barium molybdenum oxide (Ba2MoO5) (I4mm) | AM05 (remark: doubtful) | harmonic average of the effective mass of holes over crystal directions: 6.512 mₑ
MnTl2SiSe4 (I-42m) | DFT (PBEsol) | harmonic average of the effective mass of holes over crystal directions: 1.230 mₑ | modulus of rigidity (Hill average): 13.27 GPa | E_Hill: 34.96 GPa | maximum spin magnetic moment on a single atom: 4.199 μ_B | Voigt-Reuss-Hill Poisson ratio ν_VRH: 0.318 | longitudinal wave speed c_L in a polycrystal: 2.726 km s⁻¹
Cd6S2Se3Te (Pm), [001] axis strained uniaxially by +1.6% | r2SCAN meta-GGA | harmonic average of the effective mass of holes over crystal directions: 0.304 mₑ | E(ε) − E(0): 1.205 meV/atom | stress along the uniaxial loading direction (positive for tension): 0.989 GPa
Cr2Cu2Ca2TeS5 (Pm) | SCAN+rVV10 (remark: doubtful) | harmonic average of the effective mass of holes over crystal directions: 1.065 mₑ
potassium scandium niobium oxide (KSc2NbO6) (C2/m) | r2SCAN meta-GGA (remark: doubtful) | harmonic average of the effective mass of holes over crystal directions: 2.408 mₑ
C2H10N2OS3W (P21/c) | OFR2 (remark: doubtful) | harmonic average of the effective mass of holes over crystal directions: 3.557 mₑ
barium silver gold oxide (Ba4AgAuO6) (Cmcm), 20 GPa | DFT (PBEsol) | harmonic average of the effective mass of holes over crystal directions: 0.545 mₑ
ZrTeSe4 (C2/m), +3% biaxial strain in the (100) plane | r2SCAN+rVV10 (remark: doubtful) | harmonic average of the effective mass of holes over crystal directions: 0.162 mₑ